First-principles data

formula  symmetry  case  functional  remark  result
interstitial O2 in a-InGaZnO with In:Ga:Zn = 1:1:2  -  charge -2, as a peroxide ion, with O bonded to Ga at 2.03 Å, Zn at 2.04 Å, and O bonded to Zn at 1.98 Å, Zn at 2.14 Å, Zn at 2.23 Å  DFT-r2SCAN  a learned potential made the glass  bond length d(O-O) 1.482 angstrom; highest harmonic LVM wavenumber of the defect in a rigid host 855 cm-1; mean Bader atomic charge Q_B of the specified O atoms -0.71 e
Zn(C2H5)(acac) adsorbed on the Ni(111) surface  -  acac: acetylacetonate  rev-vdW-DF2  this method missed its lab check; some starts fell apart, so it may be short-lived  chemisorption or physisorption energy (negative if bound) -1.96 eV; ΔE_f [Zn(s), CH4(g), H2O(g), H2(g) reference] 5.00 eV
amorphous SiO2 with 4.1 OH per nm²  -  reaction MoF6 → MoF5* + F* at a full inhibitor layer of acetic acid (bound by AcOH + OH* → C2H3O2* + H2O; 3.4 per nm²), 1.45 nm² cell  r2SCAN+rVV10  an unconfirmed saddle; one patch of a glass that a learned potential made; the slab has a lower form  q_Bader of the reacting Si atom at the transition state 3.32 e; q_Bader of the reacting O atom at the transition state -1.36 e; q_Bader of the reacting Mo atom at the transition state 3.17 e; q_Bader of the reacting F atom at the transition state -0.83 e
anatase TiO2  I41/amd, #141  substitutional platinum impurity at the titanium site (PtTi)  r2SCAN with HSE06 band edges  spin-orbit coupling matters here, and is left out; less sure for a partly filled d or f shell; the host's gap is unsure  (3+/2+) thermodynamic transition level above the valence band edge 0.76 eV; (3+/2+) thermodynamic transition level below the conduction band edge 2.88 eV; (0/2-) thermodynamic transition level above the valence band edge 3.27 eV; (0/2-) thermodynamic transition level below the conduction band edge 0.36 eV
Rh(111) (clean surface)  -  surface Rh atom (bonded to H and 9 Rh, and to S of the adsorbate; 0.1 Å above the adsorbate-free surface's top heavy atom) beside reacted BuSH (split into C4H9S (on Rh) and H (on Rh)), surface coverage 1.01 nm⁻²  RPBE ΔSCF on r2SCAN+rVV10 geometries  its lab check passed, but had no case like this; other products may be lower  rhodium 3d5/2 electron binding energy below the Fermi level after calibration against a single experimental peak 307.11 eV; binding energy offset of the rhodium 3d5/2 photoemission peak from the substrate's own peak -0.11 eV
CH3C(CH)OH adsorbed on RhAl(110) exposing both Al and Rh atoms  -  -  rev-vdW-DF2  -  q_Bader(ads) -0.68 e; adsorption-induced work function shift Δφ for a surface area of 1.01 nm² per adsorbate -0.69 eV; top harmonic vibrational frequency of the adsorbed species 3416 cm-1
amorphous InGaZnO4 (cooled at 3 K/ps)  -  O atom (neighbours Ga at 1.80 Å (which has 3 O), In at 2.16 Å (5 O), In at 2.18 Å (6 O); 2.92 Å from the defect) at an O vacancy (charge +1; the missing O was bonded to 2 In and 1 Ga; nearest metals Ga at 1.7 Å, In at 1.9 Å, In at 2.4 Å, Zn at 3.2 Å and Zn at 3.3 Å)  LAK on r2SCAN geometries  not checked against measurements; a learned potential made the glass; this form is never the stable one in HSE06  ¹⁷O isotropic hfcc -40.1 MHz; ¹⁷O hyperfine tensor eigenvalue closest to zero -27.8 MHz; intermediate-magnitude principal value of the ¹⁷O hyperfine tensor -27.9 MHz; largest-magnitude principal value of the ¹⁷O hyperfine tensor -64.5 MHz
bare TiN(100)  -  tricarbonyl(1,3-cyclohexadiene)ruthenium adsorbed on a full inhibitor layer of acetic acid (bound by AcOH → C2H3O2* + ½ H2; 5.6 per nm²), less one molecule per cell,, 1.78 nm² cell, gas at 10 Pa  transition-state theory on r2SCAN+rVV10  not checked against measurements; with estimated vibrations  log10 θ_eq of the intact molecule at 250 °C, neglecting reactions -3.4
4H-SiC  P63mc, #186  silicon monovacancy (VSi), 4H polytype, charge -1, spin 3/2, on the hexagonal site of Si, about C3v symmetry, nucleus: Si with 4 C at 1.89 Å, 4.66 Å from the atom with the most spin, mean of 3 alike  DFT-HSE06  -  atomic spin population (Voronoi partitioning) 0.004 electrons; p-orbital spin population in the atom's PAW sphere 0.002 electrons; atomic d spin population ρ_d (PAW sphere) 0.001 electrons
gas-phase reaction Hf(CH3O)(MeCp)2(CH3) + SiH3NHSiH3 → Hf(N(SiH3)2)(MeCp)2(CH3) + CH3OH  -  second reactant: a molecular model of an imide bridge; surface modeled: silicon nitride  ωB97X-D3(BJ)  -  new Hf–N bond length in the first product 2.10 angstrom; Mayer bond order of the new Hf-N bond in the first product 0.83; Hirshfeld charge of Hf in the first product 0.57 e; d(H–O) of the new bond in the second product 0.96 angstrom; Mayer bond order between the newly bonded H and O atoms in the second product 0.98
Ru  P63/mmc, #194  randomly distributed N interstitials, concentration of 3.1 per 100 host sites, no thermal vibrations, isotropic average  LDA + Kubo-Greenwood on PBEsol geometries  not checked against measurements  ρ_0 14.0 μΩ·cm; specific residual resistivity of the defects ρ_0/c 4.5 μΩ cm per % of sites
CaPtSi  Pnma  r2SCAN structure, axes b < a < c  r2SCAN + SOC  -  ⟨v_F⟩ 5.36 ×10⁵ m/s
gas-phase reaction Hf(CH3)2Cp2 + Si(NH2)4 → Hf(CH3)(NH2)Cp2 + Si(CH3)(NH2)3  -  second reactant: a molecular model of an amino group; surface modeled: silicon nitride  ωB97X-D3(BJ)  -  entropy of reaction at 298 K and 1 bar 20.4 J/(mol K); ZPE correction to ΔH_rxn 0.7 kJ mol⁻¹
MoF5⁺ + NCO + 2e⁻ channel in electron ionization of gas-phase MoF5(NCO)  -  -  ωB97M-V//ωB97X-D3(BJ)  not checked against measurements  thermodynamic threshold (T = 0 K) 12.41 eV
bare RuAl(110)  -  O atom (bonded to C, and to Al and Ru of the surface) of intact adsorbed acetic acid, coverage 1.00 per nm²  r2SCAN on r2SCAN+rVV10 geometries  -  O Bader charge (ground state) -1.29 e; Bader charge on O in the core-hole state, including the charge of the hole -0.82 e; Bader electrons gained by the adsorbate upon core-hole creation (overestimates the charge transfer) 0.61
bare C54-TiSi2(001) slab  -  trimethoxy(propyl)silane adsorbed, 1.57 nm² slab cell, gas phase at 10 Pa  transition-state theory on r2SCAN+rVV10  not checked against measurements; a lower, reacted state exists; includes a rearrangement of the surface; the slab has a lower form  log10 θ_eq of the intact molecule at 250 °C, neglecting reactions 0.0
the gas-phase dissociative electron attachment e⁻ + BrCN → CN + Br⁻  -  parent molecule: cyanogen bromide  ωB97M-V//ωB97X-D3(BJ)  not checked against measurements  thermodynamic threshold (T = 0 K) 0.72 eV
Sb adatom on free-standing monolayer 2H-WS2  -  -  r2SCAN+rVV10 + SOC  such values missed their lab check  (+/0) thermodynamic transition level above the valence band edge 0.20 eV; (+/0) thermodynamic transition level below the conduction band edge 1.51 eV; ε(+1/0) vs. vacuum -5.52 eV; (0/-) thermodynamic transition level above the valence band edge 1.93 eV; (0/-) thermodynamic transition level below the conduction band edge -0.22 eV; ε(0/-1) vs. vacuum -3.79 eV
WF6 adsorbed at the fluorinated (-111) face of monoclinic HfO2, 18.3 F per square nanometre  -  non-dissociative adsorption, θ = 0.76 nm⁻²  RPBE-D3//r2SCAN+rVV10  not checked against measurements; the surface is metastable, as it has a lower form; a bond of the surface opens  E_slab+ads − E_slab − E_ads,free -0.19 eV
W_4/ML-MoSe2 (ML = monolayer)  -  without surface reaction  rev-vdW-DF2  the same calculation in r2SCAN+rVV10 missed its lab check; rests on an intact structure that is metastable against reacting with the surface  energy of the heaped or upright form less the flat-lying form -1.06 eV
GaAs  F-43m  ordered alloy with P on 1 of 4 As sites, neutral Ga4As3P cell of symmetry P-43m  DFT-r2SCAN  -  average lattice constant a (per host unit cell) 5.615 angstrom; volume change per P atom relative to the pure host -5.3 Å3
a free-standing (001) film of 6 cation layers cut from tetragonal (P42/nmc) Hf0.5Zr0.5O2  -  indexed on a 3.6 × 3.6 × 5.2 Å cell, Hf and Zr in alternate planes, with 1 NH3 taken up on each face per 26 Å² cell  HSE06 on r2SCAN+rVV10 geometries  not checked against measurements; the film left that phase as it relaxed, and what it became depends on the search  surface excess energy per unit area relative to the parent crystal and gaseous NH3 at 0 K, averaged over both sides 0.400 J/m²; energy with respect to the bulk monoclinic (P21/c) phase and isolated NH3 at 0 K 231.1 meV per cation; ΔE_ads per NH3 vs. the bare slab (exothermic if negative) -1.437 eV
W(110), with half a layer of O in threefold hollows (2×1)  -  band of the symmetric W-O stretch of O bonded to three W (8 modes per cell), in-plane cell area of 1.1 nm²  r2SCAN+rVV10  -  d_avg of the bonds involved in the stretching mode 2.055 angstrom; axial component of the bond's Cartesian interatomic force constant 8.2 eV/Å²
gas-phase dissociative electron attachment e⁻ + Ga(vinyl) → Ga⁻ + C2H3  -  -  CCSD(T)//ωB97X-D3(BJ)  not checked against measurements; an atom's spin-orbit lowering may be too small  thermodynamic threshold (T = 0 K) 2.79 eV
Cl substituting for Cu at the (101)[010] symmetric tilt grain boundary in θ-CuAl2  -  4.34 solute atoms per nm²  DFT-r2SCAN  a lower structure of the clean boundary exists; the solute changed the boundary's structure  nearest-neighbor Cl-Al distance (shortest) 2.31 angstrom; expansion normal to the boundary relative to the clean boundary 0.50 angstrom
the reaction Ir(CH3CH(CH2)CH3)(CO)3* + H* → Ir(CO)3* + CH3CH(CH3)CH3* on Al/Ir-terminated IrAl(110)  -  -  RPBE//rev-vdW-DF2  -  activation barrier with respect to the separately adsorbed reactants 0.97 eV
TiIr  P4/mmm  r2SCAN structure  DFT-r2SCAN  the lattice has imaginary phonons at 295 K in one or more functionals  a-axis ρ₀λ figure of merit in the constant-mean-free-path approximation 8.01 ×10⁻¹⁶ Ω m²; (ρ₀λ)_c, constant mean free path 5.30 ×10⁻¹⁶ Ω m²; resistivity-mean free path product ρλ in the constant-λ approximation (from the orientationally averaged conductivity) 6.85 ×10⁻¹⁶ Ω m²
wz-GaN:Mg,Ti with 8.33% Mg and 8.33% Ti as percentages of all cation sites  -  (0001) film, +2% epitaxial strain, one Ga40Mg4Ti4N48 SQS supercell  DFT-PBEsol  not checked against measurements  static dielectric constant perpendicular to c at fixed strain 11.54; static dielectric tensor component ε_33 at fixed strain 13.29
zircon-type HfSiO4  -  oxygen monovacancy neighboring a substitutional fluorine impurity at the oxygen site (VO–FO), charge +1, C1 symmetry, atom: the defect's F, with 1 Si and 2 Hf as neighbours  RPBE at r2SCAN's lattice  -  ω_E (stiffest axis, all other atoms clamped) 461 cm-1
antipolar orthorhombic (Pbca) Hf0.5Zr0.5O2 doped with 6.25 cat.% Y, charge-compensated by oxygen vacancies on 1.56% of the O sites  -  epitaxially strained to the (111) plane of the polar phase at +2% biaxial strain, in its own lowest-energy orientation, single Hf15Zr15Y2O63 SQS  DFT-r2SCAN  not checked against measurements  calculated E_g (counting any defect levels) 4.2 eV
Bi-doped SiGe (F-43m, 6.25% of Si sites substituted, 1.5×10²¹ cm⁻³)  -  chemically ordered alloy, periodic neutral impurities, r2SCAN lattice of the undoped host, spin-orbit coupling neglected  LAK on r2SCAN geometries  the same calculation in HSE06 missed its lab check; the sampled k-points may miss some valleys  optical effective mass of the undoped host with the same number of electrons added in a jellium background 0.406 m_0; unscreened free-carrier plasma energy of the undoped crystal with as many electrons and a uniform neutralising background 2.23 eV
H interstitial defect in the vicinity of the orthorhombic Hf0.5Zr0.5O2(100)/a-SiO2 interface  -  4.0 Å into the orthorhombic Hf0.5Zr0.5O2 from interface 2, bonded to 1 O at charge +1, bonded to 2 Hf + 1 Zr at charge -1  HISS  one site in one model; the same calculation in HSE06 missed its lab check  trap energy above the o-Hf0.5Zr0.5O2 valence band maximum, +1/-1 transition 4.61 eV